HSE06 + one-dimensional multiphonon theory gives interstitial O next to interstitial O in InGaZnO4 [P2/m] (with its cations ordered, net spin 1 μB at charge +1 and 0 μB at charge 0) (remark: one charge is never the lowest (negative U); the pair isn't bound at some charges; one vibration describes it poorly; from an extrapolated curve; such values missed their lab check badly, and real capture can be far faster) a hole capture cross section by direct multiphonon emission at 300 K for the defect in charge state 0 of 7.6e-16 cm², a hole capture cross section by direct multiphonon emission at 150 K for the defect in charge state 0 of 6.3e-16 cm², a hole capture cross section by direct multiphonon emission at 450 K for the defect in charge state 0 of 8.4e-16 cm², a C_p (300 K, direct multiphonon capture, defect charge q = 0 before capture) of 6.2e-09 cm³/s and an E_a of the hole-capture cross-section σ_p(T) around 300 K (initial charge state q = 0) of 0.01 eV.

HSE06 + one-dimensional multiphonon theory gives Os on Ti's site in tetragonal SrTiO3 [I4/mcm] (net spin 3 μB at charge +1 and 2 μB at charge 0) (remark: the carrier changes its orbital on the way; depends on the cell's size; may include a distortion of the host itself; from an extrapolated curve; such values missed their lab check badly, and real capture can be far faster) an electron capture cross-section σ_n at 300 K via direct multiphonon emission, defect charge q = +1 before capture of 1.4e-14 cm², an electron capture cross-section σ_n at 150 K via direct multiphonon emission, defect charge q = +1 before capture of 2.4e-14 cm², an electron capture cross-section σ_n at 450 K via direct multiphonon emission, defect charge q = +1 before capture of 1e-14 cm², an electron trapping coefficient at 300 K via direct multiphonon emission, trap charge state +1 prior to capture of 1.7e-07 cm³/s and an activation energy of the electron capture cross-section near 300 K, charge state +1 of -0.02 eV.

HISS + one-dimensional multiphonon theory with HSE06 coupling predicts that S on O's site next to a vacancy of O in β-Ga2O3 [C2/m] (on the O site with 3 Ga neighbours at a mean 1.91 Å and the O site with 3 Ga neighbours at a mean 1.91 Å, net spin 1 μB at charge +1 and 0 μB at charge 0, in a metastable form at charge 0) (remark: one charge is never the lowest (negative U); one vibration describes it poorly; near or past the s-wave limit, so it only shows fast capture; such values missed their lab check badly, and real capture can be far faster) has an electron capture cross-section σ_n at 300 K via direct multiphonon emission, defect charge q = +1 before capture of 2.6e-12 cm².

HSE06 + one-dimensional multiphonon theory gives the B_C–Mg_Si center in 4H-SiC (quasi-cubic (k) C and Si sites, total magnetic moment 0 μ_B for q = -1 and 1 μ_B for q = -2, metastable configuration for q = -1) (remark: other routes probably dominate; such values missed their lab check badly, and real capture can be far faster) an electron capture cross-section σ_n at 300 K via direct multiphonon emission, defect charge q = -1 before capture of 5.7e-20 cm², an electron capture cross-section σ_n at 150 K via direct multiphonon emission, defect charge q = -1 before capture of 1.1e-20 cm², an electron capture cross-section σ_n at 450 K via direct multiphonon emission, defect charge q = -1 before capture of 1.9e-19 cm², an electron trapping coefficient at 300 K via direct multiphonon emission, trap charge state -1 prior to capture of 1.1e-12 cm³/s and an activation energy of the electron capture cross-section near 300 K, charge state -1 of 0.07 eV.

HISS + one-dimensional multiphonon theory with HSE06 coupling gives Cr on Mg's site in MgO [Fm-3m] (net spin 3 μB at charge +1 and 4 μB at charge 0) (remark: from an extrapolated curve; such values missed their lab check badly, and real capture can be far faster) an electron capture cross-section σ_n at 300 K via direct multiphonon emission, defect charge q = +1 before capture of 1.4e-15 cm².

DD-r²SCAN + one-dimensional multiphonon theory with HSE06 coupling predicts that N on O's site in cubic Y2O3 [Ia-3] (net spin 0 μB at charge +1 and 1 μB at charge 0) (remark: one charge is never the lowest (negative U); the spin is unsure; a lower electronic state was found; the carrier changes its orbital on the way; one vibration describes it poorly; the host also self-traps holes; such values missed their lab check badly, and real capture can be far faster) has a hole capture cross section by direct multiphonon emission at 300 K for the defect in charge state 0 of 9.6e-15 cm².

HSE06 + one-dimensional multiphonon theory gives As on Si's site next to interstitial Si in diamond cubic Si [Fd-3m] (net spin 0 μB at charge +1 and 1 μB at charge 0) (remark: it has rearranged away from the named sites; one vibration describes it poorly; such values missed their lab check badly, and real capture can be far faster) a hole capture cross section by direct multiphonon emission at 300 K for the defect in charge state 0 of 7.1e-16 cm², a hole capture cross section by direct multiphonon emission at 150 K for the defect in charge state 0 of 3.9e-16 cm², a hole capture cross section by direct multiphonon emission at 450 K for the defect in charge state 0 of 8.7e-16 cm², a C_p (300 K, direct multiphonon capture, defect charge q = 0 before capture) of 1.1e-08 cm³/s and an E_a of the hole-capture cross-section σ_p(T) around 300 K (initial charge state q = 0) of 0.02 eV.

DD-r²SCAN + one-dimensional multiphonon theory with HSE06 coupling predicts that Gaᵢ in GaP (total magnetic moment 0 μB for q = +1 and 1 μB for q = 0) (remark: one charge is never the lowest (negative U); one vibration describes it poorly; from an extrapolated curve; other routes probably dominate; such values missed their lab check badly, and real capture can be far faster) has an electron capture cross-section σ_n at 300 K via direct multiphonon emission, defect charge q = +1 before capture of 5.6e-16 cm².

HSE06 + one-dimensional multiphonon theory gives Zr_Sc in cubic Sc₂O₃ [Ia-3] (Sc sublattice position coordinated by 6 O atoms, mean separation 2.12 Å, total spin magnetization 0 μB (charge state +1), 1 μB (charge state 0)) (remark: one charge is never the lowest (negative U); from an extrapolated curve; other routes probably dominate; such values missed their lab check badly, and real capture can be far faster) an electron capture cross-section σ_n at 300 K via direct multiphonon emission, defect charge q = +1 before capture of 9.6e-16 cm², an electron capture cross-section σ_n at 150 K via direct multiphonon emission, defect charge q = +1 before capture of 5.2e-16 cm², an electron capture cross-section σ_n at 450 K via direct multiphonon emission, defect charge q = +1 before capture of 1.5e-15 cm², an electron trapping coefficient at 300 K via direct multiphonon emission, trap charge state +1 prior to capture of 1.1e-08 cm³/s and an activation energy of the electron capture cross-section near 300 K, charge state +1 of 0.03 eV.

HSE06 + one-dimensional multiphonon theory predicts that the Ca_Al–Hᵢ center in AlN (total magnetic moment 1 μB for q = -1 and 0 μB for q = -2) (remark: one charge is never the lowest (negative U); the pair isn't bound at some charges; such values missed their lab check badly, and real capture can be far faster) has an electron capture cross-section σ_n at 300 K via direct multiphonon emission, defect charge q = -1 before capture of 8.5e-20 cm², an electron capture cross-section σ_n at 150 K via direct multiphonon emission, defect charge q = -1 before capture of 9e-21 cm², an electron capture cross-section σ_n at 450 K via direct multiphonon emission, defect charge q = -1 before capture of 4.4e-19 cm², an electron trapping coefficient at 300 K via direct multiphonon emission, trap charge state -1 prior to capture of 1.8e-12 cm³/s and an activation energy of the electron capture cross-section near 300 K, charge state -1 of 0.10 eV.

r²SCAN + one-dimensional multiphonon theory with HSE06 coupling predicts that the V_Ge–Hᵢ center in zinc-blende SiGe [F-43m] (ordered alloy, total magnetic moment 0 μB for q = -1 and 1 μB for q = -2) (remark: the same atoms are lower as another defect; the spin is unsure; from an extrapolated curve; other routes probably dominate; such values missed their lab check badly, and real capture can be far faster) has a hole capture cross section by direct multiphonon emission at 300 K for the defect in charge state -2 of 1.5e-22 cm².

DD-r²SCAN + one-dimensional multiphonon theory with HSE06 coupling gives Ca on Ga's site next to Mn on Ga's site in wurtzite GaN [P63mc] (net spin 3 μB at charge 0 and 4 μB at charge -1) (remark: such values missed their lab check badly, and real capture can be far faster) an electron capture cross-section σ_n at 300 K via direct multiphonon emission, defect charge q = 0 before capture of 7.7e-22 cm².

HSE06 + one-dimensional multiphonon theory gives B on Si's site next to Si on N's site in beta-Si3N4 [P63/m] (on the N site with 3 Si neighbours at a mean 1.73 Å, net spin 1 μB at charge +1 and 0 μB at charge 0) (remark: the same atoms are lower as another defect; such values missed their lab check badly, and real capture can be far faster) a hole capture cross section by direct multiphonon emission at 300 K for the defect in charge state 0 of 1.4e-17 cm², a hole capture cross section by direct multiphonon emission at 150 K for the defect in charge state 0 of 1.8e-17 cm², a hole capture cross section by direct multiphonon emission at 450 K for the defect in charge state 0 of 1.4e-17 cm², a C_p (300 K, direct multiphonon capture, defect charge q = 0 before capture) of 1.6e-10 cm³/s and an E_a of the hole-capture cross-section σ_p(T) around 300 K (initial charge state q = 0) of 0.00 eV.

HISS + one-dimensional multiphonon theory with HSE06 coupling predicts that Tc_Ge in argutite (GeO₂) (total magnetic moment 3 μB for q = 0 and 2 μB for q = -1) (remark: depends on where the coupling is taken; such values missed their lab check badly, and real capture can be far faster) has an electron capture cross-section σ_n at 300 K via direct multiphonon emission, defect charge q = 0 before capture of 4.9e-17 cm².

DD-r²SCAN + one-dimensional multiphonon theory with HSE06 coupling predicts that Sb_Ga in GaAs (total magnetic moment 0 μB for q = +2 and 1 μB for q = +1) (remark: from an extrapolated curve; other routes probably dominate; such values missed their lab check badly, and real capture can be far faster) has an electron capture cross-section σ_n at 300 K via direct multiphonon emission, defect charge q = +2 before capture of 2.5e-17 cm².

HISS + one-dimensional multiphonon theory with HSE06 coupling gives copper at the boron position in c-boron nitride (net spin 3 μB at charge +1 and 2 μB at charge 0) (remark: such values missed their lab check badly, and real capture can be far faster) a hole capture cross section by direct multiphonon emission at 300 K for the defect in charge state 0 of 3e-16 cm².

HSE06 + one-dimensional multiphonon theory gives La_Zr in monoclinic ZrO₂ [P2₁/c] (total magnetic moment 1 μB for q = 0 and 0 μB for q = -1) (remark: the same atoms are lower as another defect; the host also self-traps holes; from an extrapolated curve; near or past the s-wave limit, so it only shows fast capture; such values missed their lab check badly, and real capture can be far faster) a hole capture cross section by direct multiphonon emission at 300 K for the defect in charge state -1 of 4e-14 cm², a hole capture cross section by direct multiphonon emission at 150 K for the defect in charge state -1 of 7.1e-14 cm², a hole capture cross section by direct multiphonon emission at 450 K for the defect in charge state -1 of 2.9e-14 cm², a C_p (300 K, direct multiphonon capture, defect charge q = -1 before capture) of 2.6e-07 cm³/s and an E_a of the hole-capture cross-section σ_p(T) around 300 K (initial charge state q = -1) of -0.02 eV.

r²SCAN + one-dimensional multiphonon theory with HSE06 coupling predicts that Zr_C in C [Fd-3m] (total magnetic moment 0 μB for q = 0 and 1 μB for q = -1) (remark: such values missed their lab check badly, and real capture can be far faster) has an electron capture cross-section σ_n at 300 K via direct multiphonon emission, defect charge q = 0 before capture of 5.7e-17 cm².

HISS + one-dimensional multiphonon theory with HSE06 coupling gives Bᵢ in alpha-quartz SiO₂ (overall spin moment 1 μB when the defect charge is 0, 0 μB when it is -1, metastable arrangement when it is -1) (remark: one charge is never the lowest (negative U); a lower electronic state was found; one vibration describes it poorly; such values missed their lab check badly, and real capture can be far faster) an electron capture cross-section σ_n at 300 K via direct multiphonon emission, defect charge q = 0 before capture of 7.1e-16 cm².

DD-r²SCAN + one-dimensional multiphonon theory with HSE06 coupling predicts that Zn_Sn in tetragonal rutile SnO₂ (total magnetic moment 2 μB for q = 0 and 1 μB for q = -1) (remark: the same atoms are lower as another defect; the carrier changes its orbital on the way; other routes probably dominate; depends on where the coupling is taken; such values missed their lab check badly, and real capture can be far faster) has an electron capture cross-section σ_n at 300 K via direct multiphonon emission, defect charge q = 0 before capture of 1.3e-18 cm².

DD-r²SCAN + one-dimensional multiphonon theory with HSE06 coupling predicts that Ca on Hf's site next to a vacancy of O in monoclinic HfO2 [P21/c] (on the O site with 3 Hf neighbours at a mean 2.08 Å, net spin 0 μB at charge +2 and 1 μB at charge +1, in a metastable form at charge +1) (remark: one charge is never the lowest (negative U); from an extrapolated curve; other routes probably dominate; such values missed their lab check badly, and real capture can be far faster) has an electron capture cross-section σ_n at 300 K via direct multiphonon emission, defect charge q = +2 before capture of 7e-17 cm².

r²SCAN + one-dimensional multiphonon theory with HSE06 coupling predicts that Ta_Hf in HfZrO₄ [Pc] (total magnetic moment 1 μB for q = -2 and 0 μB for q = -3) (remark: one charge is never the lowest (negative U); a lower electronic state was found; the carrier changes its orbital on the way; such values missed their lab check badly, and real capture can be far faster) has an electron capture cross-section σ_n at 300 K via direct multiphonon emission, defect charge q = -2 before capture of 4.7e-21 cm².

HSE06 + one-dimensional multiphonon theory predicts that the Ga_In–V_In center in c-In₂O₃ (6-fold O-coordinated In site (mean distance 2.19 Å) and 6-fold O-coordinated In site (mean distance 2.19 Å), total magnetic moment 3 μB for q = +2 and 2 μB for q = +1) (remark: the same atoms are lower as another defect; the carrier changes its orbital on the way; the host also self-traps holes; from an extrapolated curve; the repulsion is overstated; such values missed their lab check badly, and real capture can be far faster) has a hole capture cross section by direct multiphonon emission at 300 K for the defect in charge state +1 of 6.2e-22 cm², a hole capture cross section by direct multiphonon emission at 150 K for the defect in charge state +1 of 7.1e-24 cm², a hole capture cross section by direct multiphonon emission at 450 K for the defect in charge state +1 of 5e-21 cm², a C_p (300 K, direct multiphonon capture, defect charge q = +1 before capture) of 3.2e-15 cm³/s and an E_a of the hole-capture cross-section σ_p(T) around 300 K (initial charge state q = +1) of 0.15 eV.

DD-r²SCAN + one-dimensional multiphonon theory with HSE06 coupling predicts that Sc on Ti's site in anatase TiO2 [I41/amd] (net spin 1 μB at charge 0 and 0 μB at charge -1) (remark: the same atoms are lower as another defect; other routes probably dominate; such values missed their lab check badly, and real capture can be far faster) has an electron capture cross-section σ_n at 300 K via direct multiphonon emission, defect charge q = 0 before capture of 1.3e-23 cm².